Computed values

| Compound | Space group | System | Functional | Remark | Surface formation energy [J/m²] | lab value |
|---|---|---|---|---|---|---|
| Zr₂MoSi₂ | P4/mbm | (2 1 1)-oriented surface | DFT-r2SCAN | - | 2.17 | - |
| ZrWSi | Pnma | (1 1 2)-oriented surface | DFT-r2SCAN | - | 2.50 | - |
| orthorhombic niobyl phosphate | - | (0 0 1)-oriented surface | DFT-r2SCAN | - | 0.65 | - |
| Y4Mg3Si2 | P2/m | (001) surface | DFT-r2SCAN | - | 0.90 | - |
| Ni(N2)(NO3)2 | Pc | (010) surface | r2SCAN+U+rVV10 | - | 0.85 | - |
| Cu₃HfTa₃O₁₂ | R3̄ | (32̄1̄2)-oriented surface | DFT-r2SCAN | - | 0.07 | - |
| TlLaMgTeO₆ | P4/nmm | (0 0 1)-oriented surface | r2SCAN+rVV10 | may be polar | 0.99 | - |
| BiSc₃(BO₃)₄ | C2/c | (0 0 1)-oriented surface | DFT-r2SCAN | - | 0.87 | - |
| disilicon dinitride oxide (Si₂ON₂) | Cmc2₁ | (2 2 1)-oriented surface | DFT-r2SCAN | may be polar | 2.62 | - |
| ZnAl4 | R-3m | (0001) surface, another cut | DFT-r2SCAN | - | 0.92 | - |
| MgAg₆Al₂ | P3̄m1 | (011̄2)-oriented surface | DFT-r2SCAN | - | 0.81 | - |
| Ni₃Te | P6₃/mmc | (213̄1)-oriented surface | r2SCAN+rVV10 | - | 0.83 | - |
| ordered Sn₀.₇₅Ge₀.₂₅O₂ | P2₁/c | (1 0 1)-oriented surface | DFT-r2SCAN | - | 1.35 | - |
| SrMgB₂O₅ | Pbca | (0 1 0)-oriented surface | DFT-r2SCAN | - | 0.45 | - |
| MgIn2N2 | R-3m | (10-14) surface | DFT-r2SCAN | - | 0.90 | - |
| dizirconium carbide (Zr₂C) | P3̄m1 | (011̄3)-oriented surface | DFT-r2SCAN | - | 1.75 | - |
| Ti₃Cr₃O | Fd3̄m | (1 1 0)-oriented surface, non-spin-polarized | DFT-PBEsol | - | 2.72 | - |
| CrTiN₂ | I4₁/amd | (0 0 1)-oriented surface | DFT-r2SCAN | - | 1.57 | - |
| BaMgPd | P4/nmm | (0 0 1)-oriented surface | DFT-r2SCAN | - | 0.22 | - |
| ThZr₅C₃N₃ | P2₁/m | (0 0 1)-oriented surface | DFT-r2SCAN | - | 0.78 | - |
| L21 Co₂TaAl | - | (1 1 0)-oriented surface | DFT-r2SCAN | - | 2.77 | - |
| Ca₂AlSbO₆ | R3̄ | (022̄1)-oriented surface | DFT-r2SCAN | may be polar | 1.54 | - |
| Zn2NiO4 | P4122 | (001) surface, no spin | DFT-r2SCAN | - | 1.34 | - |
| BiRhTeO6 | P-31c | (11-24) surface | DFT-r2SCAN | - | 1.10 | - |
| Nd₂Mn₂O₇ | Fd3̄m | (1 1 1)-oriented surface | DFT-r2SCAN | may be polar | 1.13 | - |
| CsRb₂SeF | Pna2₁ | (1 1 2)-oriented surface | DFT-r2SCAN | - | 0.22 | - |
| LiCoSi₂O₆ | C2/c | (1 1 1̄)-oriented surface, non-spin-polarized | DFT-r2SCAN | - | 1.54 | - |
| Ti₄Ta₃GaAlC₆ | P2/m | (1 1 5)-oriented surface | DFT-r2SCAN | - | 1.60 | - |
| ordered In₁.₂₅Ga₀.₇₅O₃ | P6₃/mmc | (213̄0)-oriented surface | DFT-r2SCAN | - | 1.56 | - |
| iron sesquioxide (Fe₂O₃) | Cmc2₁ | (0 1 0)-oriented surface | DFT-r2SCAN | - | 0.95 | Fe2O3 (R-3c): mean surface energy = 1.357 J/m² |
| Ag4Cd2Al3 | Amm2 | (013) surface | DFT-r2SCAN | - | 0.72 | - |
| TlGaO₂ | Ima2 | (3 1 0)-oriented surface | DFT-r2SCAN | - | 0.77 | - |